crystal, symmetry, system, theory, remark, "Q (V_Sc mechanism, equilibrium, Sc-rich, from the most stable site) [eV]", "activation energy for Al-vacancy-mediated diffusion at equilibrium under Sc-rich conditions, referenced to the most stable site [eV]", "activation energy for Sc-vacancy-mediated diffusion at equilibrium under Al-rich conditions, referenced to the most stable site [eV]", "Q (V_Al mechanism, equilibrium, Al-rich, from the most stable site) [eV]"
ScAl, Pm-3m, "Mg dissolved, element-rich limits at μi = μi(pure element) or where a vacancy formation energy reaches zero, other compounds neglected", r2SCAN meta-GGA, this method missed its lab check; this route is in doubt, 4.17, 3.36, 1.85, 4.98